Computed values

According to DFT-HSE06, H_i near the SiO2/Si0.75Ge0.25(001) interface, Si0.75Ge0.25 coherently strained to Si (d = 5.4 Å from interface 1 into a-SiO2, bonding: 1 O (q = +1), 1 Si (q = -1)) (remark: one site in one model; a metastable level; this method missed its lab check) has a transition level above valence band of Si0.75Ge0.25 (+1/0) of 0.83 eV, a transition level below conduction band of Si0.75Ge0.25 (+1/0) of 0.08 eV, a transition level above valence band of amorphous SiO2 (+1/0) of 4.89 eV and a transition level below conduction band of amorphous SiO2 (+1/0) of 2.58 eV. According to r2SCAN on r2SCAN+rVV10 geometries, a free-standing (011) slab of polar orthorhombic (Pca21) ZrO2 with 8 cation layers (polar axis ∥ c, surface O-to-F exchange (2 F per O) at a coverage of 2 exchanged O per 38 Å² on each face) (remark: not checked against measurements; includes the effect of the field from its faces' net charge; it may have no barrier to the lower form; rough, as the bare film leaves this phase; only metastable) has an energy change from the bare film (per O replaced by 2 F, taking up HF and giving off H2O, negative if favorable) of -1.973 eV. At the DFT-r2SCAN level, H_i in a-In-Ga-Zn-O (In:Ga:Zn = 5:1:6) (charge -1, with H bonded to Zn at 1.71 Å, In at 1.87 Å, Zn at 2.17 Å, and 2.62 Å from the nearest O) (remark: a learned potential made the glass; this method's wavenumbers just missed their lab check) shows a highest harmonic wavenumber of H of 1639 cm-1 and a Bader charge of H of -0.46 e. At the r2SCAN-D4//ωB97X-D3(BJ) level, the gas-phase dissociative ionization e⁻ + Hf(NMe2)3(NEtMe) → Hf(NMe2)2(NEtMe)⁺ + NMe2 + 2 e⁻ (remark: not checked against measurements) shows a thermochemical threshold energy at 0 K of 9.07 eV. At the B2GP-PLYP-D3(BJ)//ωB97X-D3(BJ) level, the gas-phase dissociation CF3COMe → CF3CO + CH3 (parent molecule: 1,1,1-trifluoroacetone) (remark: not checked against measurements) shows a bond dissociation energy at 0 K of 3.70 eV. According to PBEsol + non-self-consistent spin-orbit coupling on rescaled r2SCAN geometries, a free-standing (110) slab, 1.47 nm thick, of cubic RhAl (space group Pm-3m) (7-atomic-layer film with current flowing along [001] at 300 K) (remark: not checked against measurements) has a ballistic conductance per width of 11.1 G₀/nm, a ballistic conductance per cross-sectional area of 0.583 ×10¹⁵ S/m², a ratio to the bulk's ballistic conductance per area of 1.22 and a ratio to the bulk's conductivity (at the same constant relaxation time) of 1.04. At the DFT-PBEsol level, Li_i diffusion in 4H-SiC (path: the lowest for long-range travel within one plane, charge +1) (remark: a rival form or path lies close; not checked against measurements) shows a migration volume (positive if pressure raises the barrier) of 1.6 Å³, a slope of the migration barrier with tensile biaxial strain in the (001) plane of -16 meV/%, a slope of the migration barrier with tensile strain under uniaxial stress along [100] (minimum over orientations) of -44 meV/% and a slope of the migration barrier with tensile strain under uniaxial stress along [100] (maximum over orientations) of 13 meV/%. At the PBE0-D3(BJ) level, the gas-phase reaction ZrCp2(NEtMe)2 → ZrCp2(NEtMe) + NEtMe shows a Zr-N distance to the leaving ligand in the reactant of 2.089 Å, a total Wiberg-Mayer bond order to the leaving ligand of 0.92, a relaxed force constant of the bond that breaks of 233 N/m, a Bader charge on the leaving ligand in the reactant of -0.58 e and an electronic dissociation energy to unrelaxed fragments of 339 kJ/mol.